Computed values

Nb5Si3 (P63/mcm), Pt substituting for Si, 1 in 12 / DFT-PBEsol / electronic density of states near the Fermi level (within about 0.4 eV) 0.694 states/eV per atom
tetragonal Cu1 Pt9 Zn2 (#123), Au(Zn) center, doped with 12.5% gold / DFT-r2SCAN / electronic density of states near the Fermi level (within about 0.4 eV) 0.751 states/eV per atom
orthorhombic C3 Ge2 Si3 (#38) / DFT (LDA) / electronic density of states near the Fermi level (within about 0.4 eV) 0.121 states/eV per atom
cubic La1 Pt4 Zn1 (#216), Cu(Pt) center, sublattice concentration 1/16 / DFT-HSE06 / electronic density of states near the Fermi level (within about 0.4 eV) 0.282 states/eV per atom
BaMgAu2Al2 (P-3m1), K substituting for Ba, 1 in 9 / DFT-r2SCAN / electronic density of states near the Fermi level (within about 0.4 eV) 0.387 states/eV per atom
SrIrZnO5 (C2/c), Cd substituting for Zn, 1 in 4 / DFT-r2SCAN / electronic density of states near the Fermi level (within about 0.4 eV) 0.211 states/eV per atom / degree of spin polarisation around EF 35.94 % / net spin magnetisation per cell 11.89 μB / maximum site-projected spin moment 1.268 μB
orthorhombic In1 Ni2 Sn1 (#25), Cu(Ni) center (site 1 of 4), sublattice concentration 1/12 / DFT-HSE06 (remark: doubtful: the average over energy may be far from the value at the Fermi level itself, and can even change the other way) / electronic density of states near the Fermi level (within about 0.4 eV) 0.323 states/eV per atom
monoclinic Al8 Mo3 (#12) / TM / electronic density of states near the Fermi level (within about 0.4 eV) 0.194 states/eV per atom
hexagonal Cu2 Hf3 Zn3 (#189) / rev-vdW-DF2 / electronic density of states near the Fermi level (within about 0.4 eV) 0.799 states/eV per atom
tetragonal Au1 Ga1 Ni2 (#123), Va(Au)⁰ center, cell size N_atoms = 32 / r2SCAN+rVV10 / electronic density of states near the Fermi level (within about 0.4 eV) 0.717 states/eV per atom
rhombohedral Mo3 W4 (#160) / DFT-HSE06 / electronic density of states near the Fermi level (within about 0.4 eV) 0.386 states/eV per atom
orthorhombic Si3 Y5 (#69), Ga(Si) center (10-fold site), sublattice concentration 1/12 / OFR2 / electronic density of states near the Fermi level (within about 0.4 eV) 1.058 states/eV per atom
tetragonal Au3 Ba2 Ga4 Ge1 (#115), Ge(Au)⁰ center (4-fold site), cell size N_atoms = 30 / DFT-HSE06 / electronic density of states near the Fermi level (within about 0.4 eV) 0.393 states/eV per atom
rhombohedral Mo1 S1 Se9 Ta4 (#160) / rVV10 / electronic density of states near the Fermi level (within about 0.4 eV) 0.570 states/eV per atom
orthorhombic Co5 Fe2 Si1 (#55) / DFT (LDA) / electronic density of states near the Fermi level (within about 0.4 eV) 0.946 states/eV per atom / degree of spin polarisation around EF -24.86 % / maximum site-projected spin moment 2.510 μB
monoclinic Cu3 Ga2 Y2 (#12) / DFT-HSE06 / electronic density of states near the Fermi level (within about 0.4 eV) 0.391 states/eV per atom